unsupported 5-cation-layer (111) slab cleaved from ferroelectric o-Hf0.5Zr0.5O2 (Pca21), polar c axis, alternating Hf and Zr planes, 1×2 supercell, 1 OH⁻ adsorbed on the positive surface and 1 H⁺ on the negative surface per 91 Å² cell by r2SCAN+rVV10 (remark: not checked against measurements; sensitive to the arrangement of H; the k-mesh can miss a band edge) -> IP of the P+ surface 5.98 eV, E_vac − E_VBM at the negative polar surface 6.69 eV, E_vac − E_CBM at the positive polar face 2.45 eV, EA (negative polar face) 3.16 eV, calculated band gap (counting any surface states) 3.53 eV
freestanding (110)-oriented monoclinic HfO2 (P21/c) thin film with a thickness of 8 cation layers, adsorbate-free (1 × 2) surface unit cell by r2SCAN+rVV10 (remark: the same calculation in HSE06 missed its lab check; the k-mesh can miss a band edge) -> average bulk-referenced IP of the two surfaces 6.19 eV
unsupported 4-cation-layer ZrO2 (110) slab cleaved from the centrosymmetric orthorhombic Pbcn phase, top and bottom surfaces each with 3 H2O added per 39 Å², Miller indices of the 5.0 × 5.6 × 5.2 Å cell by one-shot HSE06 on r2SCAN+rVV10 orbitals and geometries (remark: not checked against measurements; the Pbcn crystal isn't quite a minimum; it may have no barrier to the lower form; some molecules are loosely bound and turn easily; sensitive to the arrangement of H; only metastable; the k-mesh can miss a band edge) -> ionization energy averaged over both surfaces 7.89 eV, electron affinity χ (two-surface average) 1.90 eV, calculated band gap (counting any surface states) 5.99 eV